Formula  Case  Theory  Remark  Ru–H bond length [Å]  Shortest Ru–Ru bond [Å]  Longest Ru–Ru bond [Å]
adsorbate-free Ru (0001) facet  surface Ru atom (bonded to H and 9 Ru; level with the adsorbate-free surface's top heavy atom; one of 4 alike) beside the adsorbed product of the step Ru(dmbd)(CO)3 → C9H9O3Ru* + H* (Ru(dmbd)(CO)3 dissociates at a C-H bond of one of the diene's methyls; dmbd = 2,3-dimethylbutadiene), coverage 0.99 × 10¹⁴ cm⁻²  r²SCAN+rVV10  the product may have lower forms  1.89  2.56  2.73